MgV6O14(OH)2·2H2O in P1, #1 by r²SCAN+U -> n(V 3d) per atom summed over filled states 2.9, VBM-referenced center of mass of the occupied V 3d partial DOS -4.44 eV, n(O 2p) per atom summed over filled states 4.8, VBM-referenced center of mass of the occupied O 2p partial DOS -4.07 eV, n(H 1s) per atom summed over filled states 0.3, VBM-referenced center of mass of the occupied H 1s partial DOS -7.88 eV